First-principles data

KNbCl6 (I-4), temperature: 600, doping: 21 by r2SCAN meta-GGA → m*_cond (n-type, n = 10²¹ cm⁻³, T = 600 K) 4.29 m₀, N_v*K* at 600 K for an electron density of 10²¹ cm⁻³ 1.1, maximum n-type power factor along the best axis at 600 K (τ = 10 fs) 29.8 μW/(cm K²), m*_cond (p = 10²¹ cm⁻³, T = 600 K) 5.68 m₀, N_v*K* (p = 10²¹ cm⁻³, T = 600 K) 0.9, p-type PF_max (best axis, 600 K, τ = 10 fs) 30.1 μW/(cm K²)
NiHf2S4 (Cm), temperature: 600, doping: 21 by r2SCAN meta-GGA → m*_cond (n-type, n = 10²¹ cm⁻³, T = 600 K) 1.00 m₀, N_v*K* at 600 K for an electron density of 10²¹ cm⁻³ 2.8, maximum n-type power factor along the best axis at 600 K (τ = 10 fs) 49.0 μW/(cm K²), m*_cond (p = 10²¹ cm⁻³, T = 600 K) 1.33 m₀, N_v*K* (p = 10²¹ cm⁻³, T = 600 K) 1.3, p-type PF_max (best axis, 600 K, τ = 10 fs) 25.6 μW/(cm K²)
marcasite-type iron diphosphide, temperature: 600, doping: 21 by r2SCAN meta-GGA → m*_cond (n-type, n = 10²¹ cm⁻³, T = 600 K) 1.42 m₀, N_v*K* at 600 K for an electron density of 10²¹ cm⁻³ 2.2, best-to-worst-axis S²σ ratio at 600 K, at the electron concentration that maximises the best-axis S²σ 2.9, N_v*K* (p = 10²¹ cm⁻³, T = 600 K) 3.7, ratio of the maximum p-type power factor along the best axis to the worst-axis power factor at the same carrier concentration and 600 K 2.2
Li2CeP2 (P-3m1), temperature: 600, doping: 21 by r2SCAN meta-GGA → m*_cond (n-type, n = 10²¹ cm⁻³, T = 600 K) 70.42 m₀, N_v*K* at 600 K for an electron density of 10²¹ cm⁻³ 0.2, maximum n-type power factor along the best axis at 600 K (τ = 10 fs) 8.5 μW/(cm K²), m*_cond (p = 10²¹ cm⁻³, T = 600 K) 1.86 m₀, N_v*K* (p = 10²¹ cm⁻³, T = 600 K) 6.8, p-type PF_max (best axis, 600 K, τ = 10 fs) 87.4 μW/(cm K²)